DFT results

Ba(OH)Br·2H<sub>2</sub>O (space group #129) by DD-r²SCANH with spin-orbit coupling → calculated band gap 7.89 eV
Zn<sub>4</sub>In<sub>3</sub>Al<sub>5</sub>Se<sub>16</sub> (space group #81) by r²SCAN+rVV10 → calculated band gap 2.13 eV